First-principles data

crystal  case  method  remark  energy relative to the polar orthorhombic Pca2_1 film [meV per formula unit]
HfO2 in the antipolar orthorhombic phase, space group Pbca (No. 61)  lattice-matched to the polar phase's (111) plane under +3% biaxial strain, in its own preferred orientation by energy  LDA  not checked against measurements  -3.5
polar o-ZrO2 with 3.12% of the cations replaced by Sr and 1.56% of the O sites left vacant as compensation  lattice-matched to the polar phase's (001) plane under +3% biaxial strain, own minimum-energy orientation, cation disorder from a single Zr31SrO63 SQS  HSE06 on r²SCAN+rVV10 geometries  not checked against measurements  -24.7